{"compound": "4H-SiC", "space_group": "P63mc", "system": "Mn incorporated on the Si sublattice (Mn_Si), 4H polytype, charge state -1, S = 2, at the quasi-cubic Si site, approximately Cs symmetry", "method": "r2SCAN on HSE06 geometries", "total spin population on the C atoms [electrons]": 0.10, "total spin population on the Mn atoms [electrons]": 3.64, "total spin population on the Si atoms [electrons]": 0.27}